* amorphous InGaZnO4 with an amorphous SiO2 overlayer (model #2), O atom (bonded to 2 Ga at 1.91 Å and 1 Sn at 2.02 Å; bonded to the added Sn; 4.0 Å into the amorphous InGaZnO4 from the interface) at Sn on Ga's site with added F (charge 0; 5.0 Å into the amorphous InGaZnO4 from the interface) in a stack: r2SCAN ΔSCF on HSE06 geometries (remark: atoms' shifts narrowly missed their lab check; one small model of the interface) O 1s CLS vs. mean BE inside defect-free a-InGaZnO4 0.54 eV
* indium gallium oxide (amorphous, 1 In per 2 Ga), O atom (of those within 4 Å) whose 1s level changes most at interstitial H (charge -1): HSE06 ΔSCF on r2SCAN geometries (remark: not checked against measurements; a learned potential made the glass; without the cell's charged background, about 0.2 eV higher per unit of positive charge; some sites include a lasting rearrangement of the glass; most sites probably have a lower form) site-averaged O 1s CLS (32 sites, site BE minus mean O BE in the defect-free film) -0.34 eV, shift in O 1s core-electron binding energy (ΔCEBE) from the O average of the film without defects, minimum of 32 sites -1.35 eV, highest O 1s core-level shift among 32 sites, relative to the mean O 1s binding energy of the defect-free film 0.79 eV, site-averaged O 1s CLS in 3-fold gallium coordination (3 sites, site BE minus mean O BE in the defect-free film) 0.20 eV, O 1s XPS binding energy shift from the oxygen average of the defect-free film, mean of the 6 sites coordinated to 2 In and 1 Ga -0.55 eV, O 1s XPS binding energy shift from the oxygen average of the defect-free film, mean of the 4 sites coordinated to 2 In and 2 Ga -0.23 eV
* hydroxylated α-Al2O3(0001) termination with 15.3 μ-OH/nm², O atom (in a molecule with no bond to the surface; bonded to H and P; donating an H bond to O; one of 2 alike) of intact adsorbed BuPO3H2, coverage = 0.73/nm2: r2SCAN ΔSCF on r2SCAN+rVV10 geometries (remark: not checked against measurements) core-level O 1s binding-energy shift (relative to O bonded to H and P in gaseous BuPO3H2) -2.72 eV, initial-state part of the O 1s shift (relative to O bonded to H and P in gaseous BuPO3H2) -1.36 eV, final-state (screening) part of the O 1s shift (relative to O bonded to H and P in gaseous BuPO3H2) -1.36 eV
* Al2O3-covered, gallium-terminated GaSb(001), O atom (bonded to 2 Al at 1.71 to 1.74 Å with an angle of 123°; 0.3 Å into the amorphous Al2O3 from the interface) in a stack: r2SCAN ΔSCF on HSE06 geometries (remark: atoms' shifts narrowly missed their lab check; one small model of the interface) O 1s CLS vs. mean BE inside a-Al2O3 -1.94 eV
* amorphous oxide with a metal composition of In:Ga:Zn = 2:3:1, O atom (neighbours Ga at 1.80 Å (which has 4 O), Ga at 1.95 Å (5 O), In at 2.14 Å (5 O); 2.65 Å from the defect) at interstitial H (charge -1; as H on metal; nearest metals In at 1.9 Å, In at 1.9 Å, In at 2.8 Å, Ga at 3.0 Å and Ga at 3.1 Å): LAK ΔSCF on r2SCAN geometries (remark: not checked against measurements; a learned potential made the glass; usually not the lowest form at this charge; includes a lasting rearrangement of the glass; without the cell's charged background, about 0.2 eV higher per unit of positive charge) oxygen 1s core-level binding energy minus its mean value in the film without defects -1.00 eV
* amorphous oxide with a metal composition of In:Ga:Zn = 2:1:3, O atom (of those within 4 Å) whose 1s level changes most at interstitial H (charge -1): HSE06 ΔSCF on r2SCAN geometries (remark: not checked against measurements; a learned potential made the glass; without the cell's charged background, about 0.2 eV higher per unit of positive charge; some sites aren't minima in HSE06; some sites include a lasting rearrangement of the glass; most sites probably have a lower form) site-averaged O 1s CLS (28 sites, site BE minus mean O BE in the defect-free film) -0.32 eV, shift in O 1s core-electron binding energy (ΔCEBE) from the O average of the film without defects, minimum of 28 sites -0.96 eV, highest O 1s core-level shift among 28 sites, relative to the mean O 1s binding energy of the defect-free film 0.46 eV, O 1s XPS binding energy shift from the oxygen average of the defect-free film, mean of the 3 sites coordinated to 1 Ga and 3 Zn -0.21 eV, O 1s XPS binding energy shift from the oxygen average of the defect-free film, mean of the 3 sites coordinated to 2 In and 1 Ga -0.65 eV, O 1s XPS binding energy shift from the oxygen average of the defect-free film, mean of the 3 sites coordinated to 2 In and 1 Zn -0.64 eV
* amorphous oxide with a metal composition of In:Ga:Zn = 1:4:1, O atom (of those within 4 Å) whose 1s level changes most at an O vacancy holding one H (charge -1; with two electrons trapped on metals): LAK ΔSCF on r2SCAN geometries (remark: not checked against measurements; a learned potential made the glass; without the cell's charged background, about 0.2 eV higher per unit of positive charge; some sites may ionize in a larger cell; some sites include a lasting rearrangement of the glass; most sites are probably less stable than at charge +1) site-averaged O 1s CLS (26 sites, site BE minus mean O BE in the defect-free film) -0.35 eV, shift in O 1s core-electron binding energy (ΔCEBE) from the O average of the film without defects, minimum of 26 sites -1.24 eV, highest O 1s core-level shift among 26 sites, relative to the mean O 1s binding energy of the defect-free film 0.93 eV, O 1s XPS binding energy shift from the oxygen average of the defect-free film, mean of the 5 sites coordinated to 2 Ga and 1 Zn -0.42 eV, site-averaged O 1s CLS in 3-fold gallium coordination (4 sites, site BE minus mean O BE in the defect-free film) 0.08 eV, O 1s XPS binding energy shift from the oxygen average of the defect-free film, mean of the 6 sites coordinated to 1 In and 2 Ga -0.47 eV
* bare Cu(111), O atom (bonded to C; one of 2 alike) of intact adsorbed RuCpEt(CO)2, coverage 1.14 per nm²: RPBE ΔSCF on r2SCAN+rVV10 geometries (remark: not checked against measurements) core-level O 1s binding-energy shift (relative to O bonded to C in gaseous RuCpEt(CO)2, after adding the adsorbate-free surface's work function) -2.36 eV
* SiO2 film on the Si(001) substrate in model 3, O atom (bonded to 2 Si at 1.62 to 1.64 Å with an angle of 140°; 4.1 Å from the defect's centre; 0.6 Å into the amorphous SiO2 from the interface) at a Si vacancy with added H (charge -1; 3.0 Å into the Si from the interface) in a stack: r2SCAN ΔSCF on HSE06 geometries (remark: atoms' shifts narrowly missed their lab check; one small model of the interface; atoms move off their sites) O 1s CLS vs. mean BE inside defect-free a-SiO2 -1.23 eV
* amorphous In-Ga-Zn oxide (In:Ga:Zn = 5:1:6), O atom (of a hydroxyl; neighbours In at 2.18 Å (which has 5 O), In at 2.26 Å (6 O), In at 2.26 Å (6 O); H at 1.032 Å; 1.03 Å from the defect) at interstitial H (charge +1; as a hydroxyl; nearest metals In at 2.4 Å, Zn at 2.5 Å, In at 2.6 Å, In at 2.7 Å and In at 3.0 Å): LAK ΔSCF on r2SCAN geometries (remark: a learned potential made the glass; without the cell's charged background, about 0.2 eV higher per unit of positive charge) oxygen 1s core-level binding energy minus its mean value in the film without defects 0.91 eV
* amorphous Ga-Zn oxide (Ga:Zn = 1:2), O atom (neighbours Ga at 1.86 Å (which has 4 O), Zn at 1.93 Å (4 O), Zn at 2.10 Å (4 O), Ga at 2.14 Å (3 O); 2.77 Å from the defect) at an O vacancy holding one H (charge -1; as H on metal; the missing O was bonded to 3 Ga; nearest metals Ga at 1.5 Å, Ga at 1.9 Å, Ga at 2.0 Å, Zn at 2.5 Å and Zn at 3.4 Å): r2SCAN ΔSCF (remark: not checked against measurements; a learned potential made the glass; it may ionize in a larger cell; metals trap two of the electrons, and in HSE06 such forms are almost never as stable as charge +1; without the cell's charged background, about 0.2 eV higher per unit of positive charge) oxygen 1s core-level binding energy minus its mean value in the film without defects -0.40 eV
* monoclinic HfO2 [P21/c], S on O's site next to Y on Hf's site, charge +3, on the O site with 3 Hf at 2.04 to 2.14 Å, atom: O with 1 S at 1.73 Å, 2 Hf at 2.17 to 2.34 Å and 1 Y at 2.28 Å, 1.7 Å from the defect: HSE06 ΔSCF on r2SCAN geometries (remark: such values missed their lab check) O 1s core-level shift relative to the same site in the perfect crystal 2.19 eV, ΔE_B(O 1s) relative to the perfect-crystal O site average 1.94 eV
* gaseous methanesulfonic acid (MeSO3H), O atom (bonded to H and S), isolated molecule: CCSD(T) with a fixed core hole on r2SCAN+rVV10 geometries ΔBE(O 1s) vs. gas-phase H2O (reference O bonded to 2 H) 0.54 eV
* (-111)-oriented monoclinic ZrO2 after surface hydroxylation (4.5 × 10¹⁴ OH/cm² in bridging sites), O atom (bonded to H and O, and to Zr of the surface; donating an H bond to O) of intact adsorbed H2O2, coverage = 0.75/nm2: PBEsol ΔSCF on r2SCAN+rVV10 geometries (remark: not checked against measurements; at best metastable, as a reacted form is lower; a bond of the surface opens; less sure, as electrons probably drifted into a level that the hole pulls down) O 1s core-level shift with respect to O bound to H and another O in gaseous H2O2 -2.93 eV
* (111)-oriented TiN with one NH on every N site of the next growth layer, O atom (in CH3O3S, which has no bond to the surface; bonded to S; accepting an H bond from N; one of 3 alike) of reacted MeSO3H (split into CH3O3S (with no bond to the surface) and H (on N)), coverage = 1.08/nm2: RPBE ΔSCF on r2SCAN+rVV10 geometries (remark: not checked against measurements; an idealized termination; other products may be lower; the hole is probably overscreened in this small cell) core-level O 1s binding-energy shift (relative to O bonded to S in gaseous MeSO3H, after adding the adsorbate-free surface's work function) -4.55 eV
* α-cristobalite SiO2(101) containing 4.9 Si–H bonds per nm², O atom (in HO2; bonded to H and O) of reacted O2 (turned into HO2 (with H from the slab, on Si)), coverage = 0.61/nm2: r2SCAN ΔSCF on r2SCAN+rVV10 geometries (remark: not checked against measurements; other products may be lower; less sure, as electrons probably drifted into a level that the hole pulls down) ΔBE(O 1s) vs. gas-phase H2O (reference O bonded to 2 H) -0.15 eV, final-state contribution to the O 1s core-level shift relative to O bonded to 2 H in gas-phase H2O -2.28 eV
* a-InGaZnO4 model prepared by cooling at 3 K/ps, O atom (of a hydroxyl; neighbours Ga at 1.84 Å (which has 4 O), Zn at 2.02 Å (5 O); H at 0.983 Å; 0.98 Å from the defect) at interstitial H (charge +1; as a hydroxyl; nearest metals Ga at 2.4 Å, Zn at 2.5 Å, In at 2.9 Å, Zn at 3.0 Å and Ga at 3.3 Å): HSE06 ΔSCF on r2SCAN geometries (remark: a learned potential made the glass; without the cell's charged background, about 0.2 eV higher per unit of positive charge) oxygen 1s core-level binding energy minus its mean value in the film without defects 1.83 eV
* clean c-TaN(100) with a distorted structure, O atom (bonded to C; one of 2 alike) of intact adsorbed dicobalt hexacarbonyl tert-butylacetylene, coverage = 0.65/nm2: r2SCAN ΔSCF on r2SCAN+rVV10 geometries (remark: not checked against measurements; the thin slab distorts; the surface is metastable, as it has a lower form; a lower magnetic state wasn't used; partly dissociated, with a bond stretched by over 18%; the slab is probably too thin, so it may be 0.4 eV off; a charge-transfer final state, so the main line may lie higher) ΔE_B(O 1s) + Φ(adsorbate-free surface), relative to gaseous Co2(CO)6(HC≡CtBu), O bonded to C -3.50 eV, final-state (screening) part of the O 1s shift (relative to O bonded to C in gaseous CCTBA, after adding the adsorbate-free surface's work function) -1.95 eV
* SiO2 on the polar planes of GaN, O atom (bonded to 1 Si at 1.59 Å and 1 Ga at 1.78 Å with an angle of 123°; 2.8 Å from the defect's centre; 1.5 Å into the amorphous SiO2 from the interface at the N face (000-1) of GaN) at an N dangling bond (backed by three Ga) with S in place of the N (charge 0; 0.4 Å into the GaN from the interface at the N face (000-1) of GaN) in a stack: PBEsol ΔSCF on HSE06 geometries (remark: atoms' shifts narrowly missed their lab check; one small model of the interface) change in the same atom's O 1s binding energy on introducing the defect -0.33 eV, initial-state O 1s binding energy shift relative to the same atom in the defect-free structure -0.34 eV, final-state contribution to the O 1s core-level shift relative to the same atom without the defect 0.01 eV
* Ti3AlC(001)/a-HfO2/Ti3AlC(001) stack, O atom (bonded to 1 Ti at 2.04 Å and 2 Hf at 2.04 to 2.08 Å; 2.4 Å from the defect's centre; 2.2 Å into the amorphous HfO2 from the electrode's outer plane) at interstitial H (0.9 Å outside the electrode's outer plane) in a stack: LAK ΔSCF on r2SCAN geometries (remark: atoms' shifts narrowly missed their lab check; one small model of the interface; the stack's own moments are left out; the shift's zero is unsure by a few tenths of an eV) O 1s XPS peak shift toward higher binding energy relative to the mean line of defect-free a-HfO2 at 3–5.5 Å from the metal -0.34 eV
* zinc-blende Si0.5Ge0.5, O–Ga defect pair (O_i–Ga_Si), an ordered alloy, charge -1, atom: O with 1 Si at 1.61 Å and 1 Ge at 1.82 Å, part of the defect: r2SCAN ΔSCF (remark: such values missed their lab check; one k-point can split like atoms by about 0.3 eV) O 1s BE shift referenced to the O_i defect with charge 0 -0.38 eV, O 1s initial-state CLS vs. O_i (q = 0) -0.32 eV, final-state component of the O 1s CLS (vs. O_i with q = 0) -0.06 eV
* fluorinated bixbyite Y2O3(111), with 3.1 bridging F per nm², O atom (in C5H7O2; bonded to C, and to 2 Y of the surface) of reacted acetylacetone (enol) (split into C5H7O2 (on Y) and H (on O)), coverage 0.52 per nm²: r2SCAN ΔSCF on r2SCAN+rVV10 geometries (remark: not checked against measurements; other products may be lower) ΔBE(O 1s) relative to gas-phase acacH (O bonded to C) -0.71 eV, initial-state part of the O 1s shift (relative to O bonded to C in gaseous Hacac) 0.62 eV, final-state shift ΔE_f of the O 1s level relative to O bonded to C in gaseous 2,4-pentanedione -1.33 eV
* 0.25 ML O(fcc)/Ir(111)-(2×2), O atom (in CO; bonded to C; one of 2 alike) of reacted Cr(CO)6 (split into C4CrO4 (on Ir), CO2 (with O from the slab, with no bond to the surface) and CO (on Ir)), coverage = 0.98/nm2: r2SCAN ΔSCF on r2SCAN+rVV10 geometries (remark: not checked against measurements; other products may be lower) O 1s binding energy shift relative to O bonded to C in gas-phase Cr(CO)6 (work function of the adsorbate-free surface added) -2.29 eV, O 1s BE shift, initial-state part (adsorbate-free surface WF added, reference: O bonded to C in gas-phase Cr(CO)6) 0.04 eV, electronic relaxation part of the work-function-corrected oxygen 1s XPS shift vs. O attached to C in Cr(CO)6 vapour (Φ of the adsorbate-free surface added) -2.33 eV
* Al2O3 on In0.5Ga0.5As(001) with cation termination, O atom (bonded to 3 Al at 1.72 to 1.88 Å; 3.5 Å from the defect's centre; 2.8 Å into the amorphous Al2O3 from the interface) at a Ga dangling bond (backed by two As and one O) with added F (charge 0; at the interface) in a stack: HSE06 ΔSCF (remark: atoms' shifts narrowly missed their lab check; one small model of the interface; the alloy is an ordered stand-in) O 1s CLS vs. mean BE inside defect-free a-Al2O3 -1.15 eV
* HfZrO4 [Pc], Ag on Hf's site, polar orthorhombic phase, Hf and Zr in alternate (001) planes, charge -1, atom: O with 1 Ag at 2.02 Å, 1 Hf at 2.14 Å and 1 Zr at 2.17 Å, 2.0 Å from the defect: HSE06 ΔSCF on r2SCAN geometries (remark: such values missed their lab check) O 1s core-level shift relative to the same site in the perfect crystal -0.25 eV, ΔE_B(O 1s) relative to the perfect-crystal O site average -0.49 eV
* indium zinc oxide (amorphous, 1 In per 1 Zn), O atom (of a hydroxyl; neighbours In at 2.20 Å (which has 6 O), In at 2.22 Å (6 O), In at 2.37 Å (6 O); H at 1.020 Å; 1.02 Å from the defect) at interstitial H (charge -1; as a hydroxyl; nearest metals In at 2.5 Å, In at 2.5 Å, In at 2.7 Å, Zn at 2.8 Å and In at 2.9 Å): HSE06 ΔSCF on r2SCAN geometries (remark: a learned potential made the glass; it may ionize in a larger cell; metals trap two of the electrons, and in HSE06 such forms are almost never as stable as charge +1; without the cell's charged background, about 0.2 eV higher per unit of positive charge) oxygen 1s core-level binding energy minus its mean value in the film without defects 0.90 eV
* amorphous oxide with a metal composition of In:Ga:Zn = 3:1:1, O atom (neighbours Ga at 1.81 Å (which has 4 O), Zn at 1.99 Å (4 O), In at 2.17 Å (5 O); 2.47 Å from the defect) at an O vacancy (charge +2; the missing O was bonded to 2 In, 1 Ga and 1 Zn; nearest metals Zn at 2.3 Å, In at 2.5 Å, In at 2.7 Å, Ga at 2.9 Å and In at 3.1 Å): HSE06 ΔSCF on r2SCAN geometries (remark: not checked against measurements; a learned potential made the glass; without the cell's charged background, about 0.2 eV higher per unit of positive charge) oxygen 1s core-level binding energy minus its mean value in the film without defects 0.33 eV
* bare W(110) slab, O atom (bonded to 2 H, and to W of the surface) of intact adsorbed H2O, coverage = 0.88/nm2: RPBE ΔSCF on r2SCAN+rVV10 geometries (remark: not checked against measurements) E_B(O 1s) + Φ(adsorbate-free surface) − E_B(O 1s of O bonded to 2 H in gas-phase H2O) -1.56 eV
* Al2O3 on (001) silicon, O atom (bonded to 3 Al at 1.82 to 2.11 Å; 4.7 Å from the defect's centre; 6.7 Å into the amorphous Al2O3 from the interface) at an O vacancy (charge +2; 3.8 Å into the amorphous Al2O3 from the interface) in a stack: r2SCAN ΔSCF on HSE06 geometries (remark: atoms' shifts narrowly missed their lab check; one small model of the interface; includes a wider rearrangement of the stack; an unsure alignment; a final state kept from drawing electrons into an empty level) O 1s CLS vs. mean BE inside defect-free a-Al2O3 0.98 eV
* amorphous In-Zn oxide (In:Zn = 1:5), O atom (neighbours Zn at 1.99 Å (which has 4 O), Zn at 2.00 Å (4 O), In at 2.09 Å (4 O), In at 2.23 Å (5 O); 2.73 Å from the defect) at interstitial H (charge -1; as H on metal; nearest metals In at 1.8 Å, Zn at 2.7 Å, In at 2.8 Å, Zn at 2.9 Å and Zn at 2.9 Å): HSE06 ΔSCF on r2SCAN geometries (remark: not checked against measurements; a learned potential made the glass; usually not the lowest form at this charge; includes a lasting rearrangement of the glass; without the cell's charged background, about 0.2 eV higher per unit of positive charge) oxygen 1s core-level binding energy minus its mean value in the film without defects 0.40 eV
* indium gallium oxide (amorphous, 2 In per 1 Ga), O atom (neighbours In at 2.03 Å (which has 4 O), In at 2.04 Å (4 O), In at 2.12 Å (6 O); 1.82 Å from the defect) at an O vacancy (charge +2; the missing O was bonded to 3 In and 1 Ga; nearest metals In at 2.3 Å, Ga at 2.4 Å, In at 2.5 Å, In at 3.2 Å and Ga at 3.5 Å): r2SCAN ΔSCF (remark: not checked against measurements; a learned potential made the glass; without the cell's charged background, about 0.2 eV higher per unit of positive charge) oxygen 1s core-level binding energy minus its mean value in the film without defects 0.65 eV
* bare hexagonal La2O3(0001), surface O atom (bonded to 3 La, and to B of the adsorbate; 0.1 Å above the adsorbate-free surface's top heavy atom) beside reacted B2H6 (rearranged), coverage 0.83 per nm²: r2SCAN ΔSCF on r2SCAN+rVV10 geometries (remark: its lab check passed, but had no case like this; the substrate's O line converged slowly; other products may be lower; a little less sure, as it converged slowly) ΔE_B(O 1s) relative to the substrate line 1.78 eV, core-hole screening contribution to the O 1s BE shift relative to the substrate signal 0.85 eV